Computed values

Task: estimate the rev-vdW-DF2 result for the band of the N-C stretch of CH3 bonded to N (mixed with the N-C stretch of CH2 bonded to C and N; C-C stretch of CH3 bonded to C; the higher in wavenumber of 2 such; one mode per cell) at the reacting site after the step N-H* + Hf(NEtMe)4 → N-Hf(NEtMe)3* + HNEtMe on low-cristobalite SiO2(101) (NH2 coverage: 4.9 nm⁻²) (1.6 nm² per periodic cell) (remark: one of several forms of this termination; the product may have lower forms).
Answer: mean length of the stretching bonds 1.462 Å